When Li2AgTl [Fm-3m] (on the lattice of Li2AgSn) is calculated with PBE, the elastic constant C44 is 32.96 GPa, the isotropic Poisson ratio (VRH) is 0.299, the longitudinal acoustic velocity (polycrystalline average) is 2.920 km/s, the transverse wave speed c_T in a polycrystalline solid is 1.564 km/s and the Debye temperature from elastic constants is 200.7 K.
When ordered ZnTe0.75Se0.25 [P-43m] is calculated with LDA, the minimum optical phonon frequency ω_min at the Γ point (imaginary modes negative) is 53.27 cm⁻¹ and the birefringence (n_e − n_o) is 0.000.
When ordered In0.25Al0.75N [P3m1] (at 5 GPa) is calculated with PBEsol, the lattice parameter a is 3.178 Å, the cell parameter along the c axis is 10.38 Å, the crystal density is 4.607 g cm⁻³, the average nearest-neighbor distance is 1.899 Å, the minimum first-shell distance around N is 1.858 Å and the first-shell N bond distance (max.) is 2.053 Å.
When WMo3O8 [P-6m2] is calculated with PBE, the average electron effective mass is 0.64 mₑ.
We ran LAK on BaFe2S4 [I4/m] (-1.5% uniaxial strain along [001], other dimensions held) (remark: doubtful: the average over energy may be far from the value at the Fermi level itself, and can even change the other way) and found that its N(E) within ~0.2 eV of E_F is 0.682 states/eV per atom.
When Th2PO2I [P4mm] is calculated with PBEsol, the minimum optical phonon frequency ω_min at the Γ point (imaginary modes negative) is 65.23 cm⁻¹.
We ran PBEsol on CuGaSTe [Aem2] and found that its formation enthalpy is -0.3 eV atom⁻¹.
When h-boron nitride [P6_3/mmc] (+1.8% shear strain between [1-100] and [11-20]) is calculated with LDA (remark: doubtful), the directionally averaged hole effective mass (harmonic mean) is 0.927 mₑ.
We ran PBEsol on ordered Ga0.25Al0.75N [Pm] (Pm order with 42% unlike pairs) and found that its mean atomic volume is 11 Å³/atom.
We ran LDA (VWN) on AgCuSn2 [Pmm2] and found that its N(E) within ~0.2 eV of E_F is 0.368 states/eV per atom and its avg. Fermi velocity v_F is 9.184 10⁵ m/s.
When In2AlP3 [P3m1] is calculated with PBEsol, the calculated band gap E_g is 1.1 eV.
We ran r2SCAN on PbSi5N8 [R-3m] (+4.5% biaxial strain in the (0001) plane, other dimensions held) and found that its calculated band gap E_g is 1.2 eV.
When SnGeSe2 [Pmn21] is calculated with rVV10, the mean atomic volume is 27 Å³/atom.
When a 2D sheet of WSn3S7Se is calculated with PBE, the N(E) within ~0.2 eV of E_F is 0.364 states/eV per atom and the average in-plane Young's modulus of the sheet is 56.56 N/m.
We ran PBEsol on CsRbAgAuCl6 [F-43m] and found that its N(E) within ~0.2 eV of E_F is 0.215 states/eV per atom.
We ran HSE06 on hexagonal cadmium sulphide and found that its calculated direct gap E_g,dir is 1.938 eV. Experimentally, it has a band gap of 2.5 eV (wurtzite, bulk).